| Compound | Space group | Functional | N(E) within ~0.4 eV of EF [states/eV per atom] |
|---|---|---|---|
| Pd4TiSc3 | Fmmm | PBEsol | 0.964 |